r2SCAN gives ErPdGa (Pnma) a V/N of 19 Å³/atom.
r2SCAN predicts that K₂AgP₄O₁₂ (Cc, No. 9) has a number of electrons in occupied 2p states per O atom of 5.0 and an O 2p-band center vs. VBM (occupied states) of -3.45 eV.